Relaxed structures from a DFT study of the reaction O-H* + Ti(NMe2)4 → O-Ti(NMe2)3* + HNMe2 (first ligand exchange) on hydroxylated monoclinic ZrO2(-111), with 2.3 terminal OH, 2.3 bridging OH and 2.3 H2O per nm²

They can include metastable forms and reference structures, such as a clean host or a free molecule. Learned potentials proposed many of the starting structures, and made any amorphous part.

A slab (C8H48N4O84TiZr36), relaxed in r2SCAN+rVV10 with the first 54 atoms held:
181
Lattice="11.9703 0 0 -4.9808 11.1149 0 0 0 30" pbc="T T F"
H 5.86 0.413 6.001
H 0.212 4.119 6
H 6.529 7.819 6
H 2.756 1.686 6.136
H 9.077 5.382 6.142
H 3.428 9.094 6.138
O 3.111 2.58 6.241
H 2.304 3.185 6.204
O -2.541 6.278 6.242
H 8.622 6.88 6.203
O 3.781 9.988 6.242
H 2.974 10.592 6.203
O 6.649 0.411 6.551
O 0.999 4.117 6.552
O 7.317 7.815 6.551
H 7.423 2.475 6.791
H 1.771 6.178 6.793
H -3.879 9.885 6.791
O 7.936 3.178 7.227
O 2.284 6.882 7.227
O -3.366 10.587 7.227
O 10.723 0.509 7.805
O 5.073 4.215 7.805
O -0.578 7.92 7.805
O 4.259 0.51 7.94
O -1.391 4.214 7.941
O 4.928 7.92 7.941
Zr 9.599 2.321 8.351
Zr 3.822 2.596 8.441
Zr 3.948 6.026 8.35
Zr -1.828 6.301 8.441
Zr -1.702 9.731 8.35
Zr 4.492 10.006 8.441
O 8.315 0.715 8.514
O 2.665 4.42 8.515
O -2.986 8.125 8.513
Zr 6.312 0.16 8.611
O 1.773 2 8.566
Zr 0.662 3.865 8.612
O 8.094 5.705 8.568
Zr 6.982 7.569 8.611
O 2.442 9.41 8.565
Zr 0.514 0.441 8.912
Zr 6.833 4.146 8.912
Zr 1.183 7.851 8.912
O 5.869 2.146 9.228
O 0.219 5.851 9.228
O 6.539 9.556 9.228
O -0.573 2.288 9.497
O 5.747 5.994 9.497
O 0.096 9.698 9.497
O 8.567 3.174 9.825
O 2.917 6.88 9.825
O -2.733 10.584 9.825
O 3.772 2.891 10.493
O -1.88 6.597 10.499
O 4.441 10.302 10.493
O 6.674 0.201 10.876
O 1.022 3.912 10.886
O 7.346 7.604 10.885
O 0.219 0.333 11.048
O 6.539 4.037 11.047
O 0.893 7.742 11.05
Zr 5.52 2.04 11.401
Zr -0.148 5.754 11.41
Zr 6.191 9.454 11.402
O 4.248 0.458 11.654
Zr -0.259 2.348 11.665
O -1.405 4.16 11.661
Zr 6.064 6.047 11.66
O 4.921 7.868 11.657
Zr 0.412 9.756 11.66
O 9.735 1.737 11.839
Zr 8.587 3.553 11.85
O 4.077 5.44 11.829
Zr 2.945 7.27 11.835
O -1.561 9.143 11.842
Zr -2.713 10.963 11.844
Zr 8.471 0.151 12.076
Zr 2.824 3.846 12.069
Zr -2.821 7.554 12.095
O 1.782 1.86 12.437
O 2.459 9.273 12.44
O 8.102 5.558 12.453
O 7.307 1.997 12.615
O 1.661 5.705 12.634
O -3.985 9.404 12.61
O 4.567 3.002 12.989
O -1.079 6.691 13.003
O 5.237 10.423 12.98
O -0.254 2.697 13.703
O 6.039 6.365 13.691
O 0.43 10.125 13.685
O 8.909 3.6 14.014
O 3.262 7.321 13.982
O -2.395 11.037 13.994
O 8.116 0.043 14.238
O 2.46 3.743 14.233
O -3.2 7.437 14.242
Zr 1.499 1.738 14.579
Zr 7.812 5.455 14.59
Zr 2.169 9.167 14.58
Zr 2.014 5.738 14.793
O 0.248 0.167 14.945
Zr 7.668 2.022 14.875
O 0.927 7.592 14.945
O 6.309 8.866 14.905
Zr -3.633 9.421 14.871
O 5.659 1.476 14.964
Zr 4.508 3.298 15.036
O 6.557 3.894 14.958
O 0.041 5.157 15.032
Zr 5.183 10.703 15.03
Zr -1.153 7.007 15.099
Zr -1.277 3.57 15.195
Zr 5.04 7.289 15.16
Zr -0.615 10.991 15.159
O -1.574 9.1 15.468
O 9.719 1.664 15.56
O 3.987 5.393 15.584
O 3.257 1.694 15.693
O -2.393 5.385 15.685
O 3.921 9.093 15.695
O 0.411 2.652 16.272
O 6.708 6.458 16.257
O 1.081 10.141 16.257
H 7.221 7.2 16.645
H 1.589 10.849 16.694
H 0.93 3.285 16.785
O 7.323 1.751 16.935
O -3.976 8.996 16.875
O 1.612 5.584 17.04
H -0.002 7.975 17.1
O -0.506 7.154 17.2
H 6.698 9.971 17.247
O 5.919 10.614 17.236
H 6.012 2.696 17.286
O 5.204 3.297 17.253
H 0.784 6.13 17.259
H 11.299 0.37 17.371
H 5.555 4.19 17.38
H 8.114 1.756 17.484
H -3.242 8.848 17.518
H 10.199 3.727 17.674
H 2.282 5.8 17.698
H 8.093 4.938 17.882
H -0.48 9.718 18.094
H -1.966 10.684 18.068
H 1.405 8.553 18.301
C -1.444 4.18 18.641
H -0.356 4.282 18.616
C -1.362 9.983 18.679
H 2.687 7.451 18.812
C 8.447 5.319 18.851
N -2.087 5.43 18.866
H 7.98 6.295 19.007
C 1.761 7.962 19.147
N -2.13 8.812 19.057
Ti -1.177 7.071 19.312
H 10.268 3.417 19.397
H -3.912 9.905 19.373
H 8.076 4.638 19.635
H -1.021 10.559 19.555
N 0.772 7.042 19.655
H 2.094 8.674 19.92
C -3.24 9.217 19.907
H 8.146 8.351 20.219
H 2.199 5.673 20.398
C 1.342 6.277 20.744
H -2.897 9.739 20.811
H 0.606 5.595 21.17
N -1.625 6.913 21.194
H 9.517 4.996 21.302
H -0.742 8.795 21.516
H 1.723 6.92 21.554
C -2.173 5.82 21.955
C -1.182 7.968 22.08
H 8.907 6.127 22.528
H -1.447 5.438 22.693
H -2.011 8.372 22.681
H -0.422 7.605 22.789

A slab (C8H48N4O84TiZr36), relaxed in r2SCAN+rVV10 with the first 54 atoms held:
181
Lattice="11.9703 0 0 -4.9808 11.1149 0 0 0 30" pbc="T T F"
H 5.86 0.413 6.001
H 0.212 4.119 6
H 6.529 7.819 6
H 2.756 1.686 6.136
H 9.077 5.382 6.142
H 3.428 9.094 6.138
O 3.111 2.58 6.241
H 2.304 3.185 6.204
O -2.541 6.278 6.242
H 8.622 6.88 6.203
O 3.781 9.988 6.242
H 2.974 10.592 6.203
O 6.649 0.411 6.551
O 0.999 4.117 6.552
O 7.317 7.815 6.551
H 7.423 2.475 6.791
H 1.771 6.178 6.793
H -3.879 9.885 6.791
O 7.936 3.178 7.227
O 2.284 6.882 7.227
O -3.366 10.587 7.227
O 10.723 0.509 7.805
O 5.073 4.215 7.805
O -0.578 7.92 7.805
O 4.259 0.51 7.94
O -1.391 4.214 7.941
O 4.928 7.92 7.941
Zr 9.599 2.321 8.351
Zr 3.822 2.596 8.441
Zr 3.948 6.026 8.35
Zr -1.828 6.301 8.441
Zr -1.702 9.731 8.35
Zr 4.492 10.006 8.441
O 8.315 0.715 8.514
O 2.665 4.42 8.515
O -2.986 8.125 8.513
Zr 6.312 0.16 8.611
O 1.773 2 8.566
Zr 0.662 3.865 8.612
O 8.094 5.705 8.568
Zr 6.982 7.569 8.611
O 2.442 9.41 8.565
Zr 0.514 0.441 8.912
Zr 6.833 4.146 8.912
Zr 1.183 7.851 8.912
O 5.869 2.146 9.228
O 0.219 5.851 9.228
O 6.539 9.556 9.228
O -0.573 2.288 9.497
O 5.747 5.994 9.497
O 0.096 9.698 9.497
O 8.567 3.174 9.825
O 2.917 6.88 9.825
O -2.733 10.584 9.825
O 3.773 2.887 10.495
O -1.881 6.601 10.491
O 4.439 10.311 10.499
O 6.676 0.198 10.887
O 1.026 3.898 10.875
O 7.344 7.622 10.884
O 6.54 4.035 11.049
O 0.89 7.747 11.047
O 0.226 0.332 11.053
Zr 5.524 2.037 11.401
Zr -0.136 5.747 11.393
Zr 6.17 9.465 11.423
O 4.911 7.864 11.643
O 4.245 0.459 11.669
Zr -0.253 2.341 11.658
O -1.398 4.163 11.663
Zr 6.062 6.054 11.65
Zr 0.416 9.759 11.66
O 9.739 1.739 11.843
Zr 8.589 3.557 11.841
O 4.086 5.436 11.838
Zr 2.937 7.261 11.841
O -1.572 9.149 11.838
Zr -2.713 10.962 11.853
Zr 8.497 0.137 12.107
Zr 2.823 3.848 12.074
Zr -2.839 7.566 12.077
O 8.103 5.575 12.43
O 1.791 1.853 12.46
O 2.455 9.269 12.455
O 7.316 1.991 12.624
O 1.656 5.696 12.603
O -4 9.411 12.658
O 4.575 3.005 12.985
O -1.087 6.714 12.973
O 5.237 10.393 13.003
O -0.245 2.678 13.688
O 6.076 6.426 13.679
O 0.408 10.106 13.691
O 8.894 3.648 13.98
O 3.264 7.294 13.984
O -2.414 11.015 14.023
O 2.472 3.748 14.237
O -3.189 7.457 14.238
O 8.12 0.034 14.283
Zr 1.485 1.747 14.603
Zr 7.822 5.464 14.573
Zr 2.174 9.159 14.589
Zr 2.021 5.728 14.843
Zr 7.669 2.038 14.855
O 0.019 5.189 14.929
O 0.921 7.599 14.918
Zr -3.666 9.433 14.894
O 5.653 1.469 14.953
Zr 4.516 3.294 15.025
O 6.563 3.9 14.952
Zr -1.127 7.005 15.007
O 0.258 0.175 15.078
Zr -1.283 3.593 15.14
O 6.341 8.883 15.071
Zr 5.035 7.264 15.163
Zr 5.16 10.713 15.175
Zr -0.607 10.986 15.163
O 9.703 1.762 15.5
O 4.073 5.385 15.572
O -1.585 9.083 15.56
O 3.259 1.696 15.694
O -2.383 5.405 15.686
O 3.909 9.027 15.703
O 0.401 2.787 16.263
O 6.743 6.431 16.257
O 1.066 10.135 16.273
H 7.287 7.18 16.584
H 0.906 3.524 16.656
H 1.584 10.858 16.678
O 7.322 1.688 16.913
O 1.672 5.435 16.913
H -2.774 8.613 17.045
O -3.736 8.777 17.054
H 0.426 6.423 17.235
O -0.382 7.028 17.21
O 5.314 10.888 17.225
H 6.028 2.656 17.281
O 5.232 3.274 17.258
H 5.613 4.16 17.336
H -0.035 7.928 17.302
H 10.618 0.663 17.402
H 8.126 1.596 17.434
H 2.476 5.419 17.44
H 2.147 1.221 17.611
H 0.725 0.328 18.124
H 8.155 6.328 18.231
H 6.043 9.718 18.209
H 4.366 0.517 18.392
H -2.169 5.735 18.398
H 6.098 7.289 18.381
C 1.705 0.691 18.461
C 8.987 6.243 18.928
N -2.438 10.704 18.889
H 4.58 8.015 18.955
C 5.658 7.932 19.142
N 6.285 9.261 19.117
Ti -3.501 9.179 19.218
C -1.093 11.089 19.222
H 1.541 1.431 19.262
N -2.556 7.537 19.417
H -0.486 10.211 19.446
H 8.671 5.598 19.764
H -0.566 6.982 19.798
H 4.587 10.267 19.87
H 11.107 0.001 20.103
H 3.92 0.65 20.092
H 5.804 7.469 20.12
C 5.646 10.137 20.113
C -1.435 7.402 20.322
H -1.159 8.367 20.746
H 5.75 9.709 21.108
H 1.837 0.387 21.206
H -1.676 6.724 21.155
N -3.595 9.455 21.151
H 7.914 7.442 21.537
C -3.453 10.697 21.87
C 7.989 8.398 22.058
H -4.393 11.002 22.36
H 7.019 8.598 22.545
H -2.702 10.609 22.671
H -3.248 8.284 22.872

A slab (C8H48N4O84TiZr36), relaxed in r2SCAN+rVV10 with the first 54 atoms held:
181
Lattice="11.9703 0 0 -4.9808 11.1149 0 0 0 30" pbc="T T F"
H 5.86 0.413 6.001
H 0.212 4.119 6
H 6.529 7.819 6
H 2.756 1.686 6.136
H 9.077 5.382 6.142
H 3.428 9.094 6.138
O 3.111 2.58 6.241
H 2.304 3.185 6.204
O -2.541 6.278 6.242
H 8.622 6.88 6.203
O 3.781 9.988 6.242
H 2.974 10.592 6.203
O 6.649 0.411 6.551
O 0.999 4.117 6.552
O 7.317 7.815 6.551
H 7.423 2.475 6.791
H 1.771 6.178 6.793
H -3.879 9.885 6.791
O 7.936 3.178 7.227
O 2.284 6.882 7.227
O -3.366 10.587 7.227
O 10.723 0.509 7.805
O 5.073 4.215 7.805
O -0.578 7.92 7.805
O 4.259 0.51 7.94
O -1.391 4.214 7.941
O 4.928 7.92 7.941
Zr 9.599 2.321 8.351
Zr 3.822 2.596 8.441
Zr 3.948 6.026 8.35
Zr -1.828 6.301 8.441
Zr -1.702 9.731 8.35
Zr 4.492 10.006 8.441
O 8.315 0.715 8.514
O 2.665 4.42 8.515
O -2.986 8.125 8.513
Zr 6.312 0.16 8.611
O 1.773 2 8.566
Zr 0.662 3.865 8.612
O 8.094 5.705 8.568
Zr 6.982 7.569 8.611
O 2.442 9.41 8.565
Zr 0.514 0.441 8.912
Zr 6.833 4.146 8.912
Zr 1.183 7.851 8.912
O 5.869 2.146 9.228
O 0.219 5.851 9.228
O 6.539 9.556 9.228
O -0.573 2.288 9.497
O 5.747 5.994 9.497
O 0.096 9.698 9.497
O 8.567 3.174 9.825
O 2.917 6.88 9.825
O -2.733 10.584 9.825
O 3.77 2.886 10.494
O -1.881 6.595 10.498
O 4.44 10.299 10.496
O 6.673 0.201 10.877
O 1.022 3.911 10.887
O 7.344 7.606 10.885
O 0.219 0.333 11.048
O 6.538 4.035 11.047
O 0.893 7.742 11.049
Zr 5.52 2.038 11.401
Zr -0.148 5.754 11.41
Zr 6.19 9.454 11.406
O 4.247 0.458 11.662
Zr -0.259 2.346 11.667
O -1.403 4.159 11.667
Zr 6.065 6.044 11.656
O 4.922 7.868 11.667
Zr 0.412 9.755 11.661
O 9.733 1.736 11.832
Zr 8.588 3.552 11.85
O 4.075 5.439 11.824
Zr 2.945 7.27 11.833
O -1.562 9.144 11.84
Zr -2.714 10.965 11.845
Zr 8.472 0.15 12.081
Zr 2.823 3.843 12.07
Zr -2.822 7.554 12.093
O 1.779 1.859 12.444
O 8.103 5.558 12.448
O 2.458 9.272 12.442
O 7.308 1.995 12.616
O 1.662 5.707 12.632
O -3.985 9.406 12.612
O 4.57 3.004 12.988
O -1.077 6.7 12.998
O 5.243 10.433 12.988
O -0.266 2.673 13.707
O 6.034 6.339 13.687
O 0.425 10.117 13.687
O 8.906 3.603 14.011
O 3.259 7.324 13.982
O -2.412 11.033 14.001
O 8.115 0.035 14.241
O 2.457 3.74 14.23
O -3.201 7.43 14.239
Zr 1.489 1.737 14.594
Zr 7.812 5.448 14.587
Zr 2.169 9.168 14.584
Zr 2.01 5.738 14.788
Zr 7.666 2.019 14.871
O 6.305 8.85 14.867
Zr -3.639 9.414 14.871
O 0.244 0.154 15.016
O 5.655 1.471 14.96
Zr 4.506 3.295 15.034
O 6.557 3.888 14.967
O 0.033 5.163 15.006
O 0.927 7.593 14.954
Zr 5.197 10.713 15.041
Zr -1.156 7.004 15.094
Zr 5.041 7.281 15.144
Zr -1.276 3.567 15.199
Zr -0.621 10.989 15.156
O 9.709 1.665 15.546
O -1.581 9.098 15.469
O 3.981 5.39 15.582
O 3.256 1.694 15.691
O -2.394 5.382 15.687
O 3.915 9.089 15.72
O 0.43 2.702 16.248
O 6.701 6.456 16.253
O 1.077 10.148 16.26
H 7.223 7.202 16.63
H 1.577 10.872 16.681
H 0.943 3.328 16.774
O 7.321 1.728 16.933
O -3.988 8.942 16.87
O 1.597 5.562 17.034
H 0.004 7.96 17.095
O -0.508 7.144 17.198
H 6.699 9.849 17.241
H 6.007 2.686 17.285
O 5.203 3.291 17.255
H 0.772 6.114 17.254
O 5.838 10.387 17.257
H 5.561 4.182 17.375
H 8.118 1.753 17.473
H -3.253 8.812 17.519
H 10.205 3.708 17.687
H 2.267 5.764 17.696
H 5.182 9.818 17.675
H 8.1 4.927 17.879
H -0.51 9.714 18.075
H -1.999 10.675 18.074
H 1.386 8.578 18.302
H -0.356 4.262 18.635
C -1.444 4.166 18.653
C -1.385 9.973 18.671
C 8.451 5.317 18.846
H 2.675 7.461 18.765
N -2.083 5.422 18.867
H 7.988 6.297 18.987
N -2.146 8.795 19.047
C 1.757 7.972 19.13
Ti -1.177 7.063 19.305
H 10.261 3.409 19.411
H -3.926 9.886 19.376
H -1.037 10.541 19.549
H 8.072 4.646 19.635
N 0.777 7.049 19.645
H 2.109 8.67 19.908
C -3.256 9.191 19.903
H 8.134 8.321 20.21
H 2.211 5.678 20.369
C 1.357 6.282 20.726
H -2.912 9.705 20.811
H 0.626 5.598 21.156
N -1.614 6.909 21.191
H 9.522 4.996 21.305
H 1.746 6.922 21.534
H -0.73 8.792 21.504
C -2.161 5.82 21.956
C -1.165 7.965 22.073
H 8.923 6.13 22.533
H -1.434 5.436 22.691
H -1.989 8.368 22.68
H -0.399 7.604 22.776

A slab (C8H48N4O84TiZr36), relaxed in r2SCAN+rVV10 with the first 54 atoms held:
181
Lattice="11.9703 0 0 -4.9808 11.1149 0 0 0 30" pbc="T T F"
H 5.86 0.413 6.001
H 0.212 4.119 6
H 6.529 7.819 6
H 2.756 1.686 6.136
H 9.077 5.382 6.142
H 3.428 9.094 6.138
O 3.111 2.58 6.241
H 2.304 3.185 6.204
O -2.541 6.278 6.242
H 8.622 6.88 6.203
O 3.781 9.988 6.242
H 2.974 10.592 6.203
O 6.649 0.411 6.551
O 0.999 4.117 6.552
O 7.317 7.815 6.551
H 7.423 2.475 6.791
H 1.771 6.178 6.792
H -3.879 9.885 6.791
O 7.936 3.178 7.227
O 2.284 6.882 7.227
O -3.366 10.587 7.227
O 10.723 0.509 7.805
O 5.073 4.215 7.805
O -0.578 7.92 7.805
O 4.259 0.51 7.94
O -1.391 4.214 7.941
O 4.928 7.92 7.941
Zr 9.599 2.321 8.351
Zr 3.822 2.596 8.441
Zr 3.948 6.026 8.35
Zr -1.828 6.301 8.441
Zr -1.702 9.731 8.35
Zr 4.492 10.006 8.441
O 8.315 0.715 8.514
O 2.665 4.42 8.515
O -2.986 8.125 8.513
Zr 6.312 0.16 8.612
O 1.773 2 8.566
Zr 0.662 3.864 8.612
O 8.094 5.704 8.568
Zr 6.982 7.569 8.612
O 2.442 9.41 8.565
Zr 0.514 0.441 8.912
Zr 6.834 4.146 8.912
Zr 1.183 7.85 8.912
O 5.869 2.146 9.228
O 0.219 5.851 9.228
O 6.539 9.556 9.228
O -0.573 2.288 9.497
O 5.747 5.994 9.497
O 0.096 9.698 9.497
O 8.567 3.174 9.825
O 2.917 6.88 9.825
O -2.733 10.584 9.825
O 3.771 2.894 10.5
O -1.88 6.593 10.493
O 4.439 10.297 10.492
O 6.672 0.198 10.881
O 1.025 3.903 10.882
O 7.342 7.606 10.877
O 0.222 0.334 11.047
O 6.542 4.039 11.049
O 0.89 7.741 11.048
Zr 5.51 2.046 11.411
Zr -0.13 5.745 11.402
Zr 6.185 9.45 11.397
O 4.249 0.457 11.666
Zr -0.255 2.344 11.657
O -1.402 4.164 11.663
Zr 6.063 6.048 11.662
O 4.92 7.867 11.67
Zr 0.413 9.752 11.658
O 9.733 1.736 11.831
Zr 8.588 3.557 11.845
O 4.085 5.44 11.833
Zr 2.937 7.256 11.848
O -1.567 9.144 11.831
Zr -2.712 10.965 11.844
Zr 8.469 0.15 12.072
Zr 2.825 3.854 12.092
Zr -2.829 7.557 12.074
O 1.79 1.858 12.449
O 2.457 9.263 12.448
O 8.104 5.563 12.454
O 7.309 1.998 12.615
O 1.662 5.7 12.618
O -3.994 9.404 12.609
O 4.574 3.013 13.003
O -1.078 6.718 12.982
O 5.244 10.423 12.977
O -0.256 2.686 13.684
O 6.054 6.377 13.698
O 0.412 10.087 13.69
O 8.902 3.606 14
O 3.255 7.308 14.011
O -2.395 11.006 13.994
O 8.117 0.036 14.224
O -3.185 7.451 14.232
O 2.464 3.744 14.253
Zr 1.5 1.748 14.585
Zr 7.813 5.453 14.598
Zr 2.164 9.157 14.589
O 5.661 1.458 14.94
Zr 7.665 2.012 14.859
O 0.003 5.17 14.925
Zr 2.02 5.722 14.883
O 6.325 8.882 14.941
Zr -3.634 9.431 14.852
O 0.248 0.185 14.952
O 6.576 3.881 14.999
Zr -1.14 7.001 15.027
O 0.917 7.591 14.967
Zr 5.182 10.71 15.017
Zr 4.521 3.303 15.075
Zr -1.279 3.579 15.149
Zr 5.045 7.274 15.173
Zr -0.606 10.983 15.16
O 9.718 1.677 15.548
O 4.067 5.375 15.566
O -1.591 9.084 15.559
O 3.247 1.665 15.68
O -2.39 5.392 15.692
O 3.934 9.103 15.688
O 6.762 6.503 16.248
O 0.396 2.745 16.267
O 1.076 10.144 16.269
H 0.901 3.495 16.64
H 7.271 7.253 16.613
H 1.593 10.88 16.659
O 7.342 1.558 16.903
O 1.62 5.4 16.92
O -3.991 9.125 16.92
H 5.974 2.453 17.246
O 5.142 3.005 17.238
O -0.442 6.979 17.248
O 5.894 10.74 17.248
H 11.236 0.522 17.305
H 0.354 6.35 17.25
H -0.058 7.863 17.335
H 6.697 10.137 17.271
H 8.151 1.542 17.423
H -3.186 9.106 17.447
H 2.314 5.322 17.594
H 3.471 8.675 17.901
H 5.266 3.692 17.954
H 7.594 4.029 18.446
H 7.047 5.697 18.39
H 5.976 8.284 18.451
H 1.558 3.088 18.634
H 2.312 7.547 18.622
H 3.291 2.777 18.759
C 3.211 8.134 18.818
C 7.119 4.826 19.037
C 2.435 3.201 19.284
N 4.291 7.273 19.255
C 5.549 7.977 19.413
N 5.801 4.412 19.49
H 0.654 5.252 19.468
N 2.659 4.595 19.613
H 2.973 8.887 19.585
H 6.281 2.364 19.717
H 7.785 5.046 19.885
H 6.293 7.34 19.908
Ti 4.283 5.534 19.997
H 5.428 8.883 20.024
H 2.239 2.604 20.189
C 1.474 5.204 20.197
C 5.897 3.208 20.307
H 1.684 6.223 20.533
H 4.915 2.911 20.687
H 1.121 4.633 21.069
H 6.565 3.356 21.166
N 4.288 5.753 21.91
H 4.974 7.735 22.004
H 3.487 3.83 22.208
C 4.646 6.932 22.664
C 3.825 4.695 22.782
H 3.794 7.307 23.251
H 2.979 5.03 23.401
H 5.46 6.726 23.376
H 4.614 4.355 23.47

A slab (C6H41N3O84TiZr36), relaxed in r2SCAN+rVV10 with the first 54 atoms held:
171
Lattice="11.9703 0 0 -4.9808 11.1149 0 0 0 30" pbc="T T F"
H 5.86 0.413 6.001
H 0.212 4.119 6
H 6.529 7.819 6
H 2.756 1.686 6.136
H 9.077 5.382 6.142
H 3.428 9.094 6.138
O 3.111 2.58 6.241
H 2.304 3.185 6.204
O -2.541 6.278 6.242
H 8.622 6.88 6.203
O 3.781 9.988 6.242
H 2.974 10.592 6.203
O 6.649 0.411 6.551
O 0.999 4.117 6.552
O 7.317 7.815 6.551
H 7.423 2.475 6.791
H 1.771 6.178 6.793
H -3.879 9.885 6.791
O 7.936 3.178 7.227
O 2.284 6.882 7.227
O -3.366 10.587 7.227
O 10.723 0.509 7.805
O 5.073 4.215 7.805
O -0.578 7.92 7.805
O 4.259 0.51 7.94
O -1.391 4.214 7.941
O 4.928 7.92 7.941
Zr 9.599 2.321 8.351
Zr 3.822 2.596 8.441
Zr 3.948 6.026 8.35
Zr -1.828 6.301 8.441
Zr -1.702 9.731 8.35
Zr 4.492 10.006 8.441
O 8.315 0.715 8.514
O 2.665 4.42 8.515
O -2.986 8.125 8.513
Zr 6.312 0.16 8.611
O 1.773 2 8.566
Zr 0.662 3.865 8.612
O 8.094 5.705 8.568
Zr 6.982 7.569 8.611
O 2.442 9.41 8.565
Zr 0.514 0.441 8.912
Zr 6.833 4.146 8.912
Zr 1.183 7.851 8.912
O 5.869 2.146 9.228
O 0.219 5.851 9.228
O 6.539 9.556 9.228
O -0.573 2.288 9.497
O 5.747 5.994 9.497
O 0.096 9.698 9.497
O 8.567 3.174 9.825
O 2.917 6.88 9.825
O -2.733 10.584 9.825
O 3.769 2.887 10.494
O -1.883 6.583 10.487
O 4.444 10.3 10.501
O 6.676 0.198 10.882
O 1.021 3.899 10.876
O 7.34 7.621 10.884
O 0.221 0.327 11.047
O 0.89 7.74 11.045
O 6.537 4.041 11.052
Zr 5.52 2.045 11.4
Zr -0.129 5.741 11.391
Zr 6.18 9.451 11.4
Zr 0.412 9.747 11.647
O 4.246 0.46 11.661
Zr -0.26 2.339 11.66
O -1.398 4.161 11.68
Zr 6.059 6.056 11.701
O 4.918 7.865 11.662
O 9.732 1.731 11.837
Zr 8.581 3.57 11.849
O 4.085 5.434 11.844
O -1.58 9.151 11.828
Zr -2.711 10.973 11.839
Zr 2.948 7.254 11.853
Zr 8.473 0.148 12.082
Zr 2.819 3.844 12.077
Zr -2.833 7.55 12.062
O 1.781 1.855 12.447
O 8.098 5.574 12.444
O 2.465 9.26 12.436
O 7.308 2.005 12.607
O 1.663 5.695 12.607
O -4.008 9.41 12.647
O 4.572 3.012 12.987
O -1.069 6.728 12.954
O 5.265 10.395 13.017
O -0.27 2.635 13.693
O 6.053 6.406 13.736
O 0.418 10.083 13.663
O 8.873 3.618 13.998
O 3.256 7.301 14.027
O -2.415 11.033 13.995
O 8.11 0.049 14.214
O 2.445 3.716 14.227
O -3.17 7.455 14.203
Zr 1.484 1.75 14.607
Zr 7.777 5.487 14.627
Zr 2.164 9.15 14.567
Zr 7.659 2.023 14.846
Zr 2.009 5.711 14.835
Zr -3.633 9.423 14.819
O 5.655 1.446 14.886
O -0.002 5.16 14.863
Zr 4.521 3.296 15.032
O 6.556 3.867 15.049
Zr -1.135 6.986 14.988
O 0.916 7.583 14.957
O 0.262 0.168 15.073
Zr -1.296 3.585 15.135
Zr 5.174 10.727 15.057
Zr -0.601 10.985 15.122
O 6.361 8.903 15.235
Zr 5.005 7.259 15.328
O 9.7 1.702 15.529
O 4.029 5.327 15.524
O -1.55 9.096 15.488
O 3.917 9.138 15.629
O 3.249 1.674 15.724
O -2.368 5.398 15.676
O 6.87 6.48 16.221
O 0.38 2.77 16.269
O 1.058 10.146 16.256
H 1.585 10.876 16.641
H 0.876 3.522 16.653
O 7.304 1.585 16.899
O 1.562 5.374 16.888
O -3.598 8.81 16.901
O -0.45 7.035 17.235
H -2.673 8.706 17.159
H 6.002 2.436 17.264
O 5.125 2.946 17.274
H 0.309 6.368 17.253
H -0.002 7.895 17.255
O 5.418 10.928 17.347
H 10.915 0.624 17.443
H 8.101 1.55 17.437
H 2.325 5.387 17.473
H 4.462 2.328 17.602
N 4.905 7.305 17.698
Ti 7.008 7.674 17.707
H 7.562 4.739 17.793
H 2.848 7.791 17.839
H 5.511 5.274 17.853
H 5.866 10.213 17.923
H 3.929 9.167 18.024
H 3.826 5.539 18.201
H -3.838 10.707 18.239
C 4.826 5.974 18.316
C 3.815 8.113 18.256
H 9.196 4.846 18.471
C 8.138 5.087 18.648
N 7.975 6.516 18.848
N 6.794 9.259 18.986
C -4.284 10.393 19.182
H 3.745 7.988 19.341
H 5.025 6.021 19.395
H 7.809 4.534 19.54
H 0.159 0.137 19.613
H -2.11 6.734 19.746
C 8.807 6.971 19.945
H -3.47 10.158 19.886
H -3.253 8.046 20.084
H 5.598 8.031 20.221
C 6.092 9.002 20.236
H 5.333 9.768 20.457
H 8.526 6.477 20.886
H 6.797 8.994 21.08
